Simulation summary

compound, space group, system, theory, remark, work function [eV]
Sr3MgIn2, -, "(110)-oriented slab, approximately 9 Å thick, with Al on the outermost In sites", SOGGA, -, 3.07
WPt3Cu2, P4/mmm, "(110) surface, 3.9 Å film", MS-PBEl, -, 5.03
CoPtZn2, Fm-3m, "(110) face, film 6.2 angstroms in thickness", DFT-HSE06, -, 4.66
BaLa8Ir4, C2/m, "(110) face, film 12.3 angstroms in thickness", DFT-PBEsol, -, 2.65
Ca2ScCu9, C2/m, "(100) face, film 4.1 angstroms in thickness", r²SCAN+D3(BJ)-ATM, -, 3.28
Sr3Al2Ge4, C2/m, "(110) face, film 11.8 angstroms in thickness", DFT-PBEsol, doubtful: the differences between the cells may be largely numerical noise or rounding, 3.11
WRh2Cu, I4/mmm, "(100) face, film 9.6 angstroms in thickness", WC, -, 4.77
GeSbTe3, -, "As substituting for Ge in a sheet, 14.3% As", DFT-PBEsol, doubtful, 4.84
GdCr2Si2, I4/mmm, "(100) face, film 3.8 angstroms in thickness", PBEsol+SOC, -, 4.11
Ti3Pd4, I4/mmm, "(101) face, film 9.6 angstroms in thickness", r²SCAN+SOC, -, 4.08
CuC3NH4I, -, "V_N⁰ defect in a sheet, supercell of 40 atoms", DFT (LDA), -, 4.88
BaZn2Al5, Immm, "(100) face, film 4.2 angstroms in thickness", DFT-PBEsol, -, 3.97
TiVO4, Pmma, "(001) face, film 9.4 angstroms in thickness", BEEF-vdW, -, 5.16
PtNi2, -, "(010)-oriented slab, approximately 11 Å thick, with Co on the outermost Ni sites", DFT-HSE06, -, 4.85
Pd2NiAu, R-3m, "(11-20) face, film 6.9 angstroms in thickness", DFT-HSE06, "doubtful: the cells may be in different spin or electronic states, so their differences needn't come from the stated change", 4.61
Y2SiSe, R-3m, "(11-20) surface, 12.1 Å film", mBEEF, -, 3.82